DFT results

γ-GaSe (R3m), Br substituting for Se (site 2 of 2), under -1.5% of biaxial strain in the (0001) plane, 7.14% Br | PBE+D3(BJ) | a: 3.717 angstrom | c lattice constant: 24.02 angstrom | mean dopant-site bond length (CN = 3): 2.650 angstrom | atomic volume change ΔΩ/Ω0: -0.127 %
ScAlN2 (P4/mmm) | PET-OMat-S (machine-learned potential) | mean atomic volume: 10.2 A^3/atom
HfNb2TiC4 (C2/m), (010) surface, 6.3 Å film | r2SCAN (remark: doubtful: it includes the strain energy of another functional's geometry) | surface energy σ: 3.51 J m⁻²
CoAlO3 (R-3) | PET-OMat-S (machine-learned potential) | mean atomic volume: 8.7 A^3/atom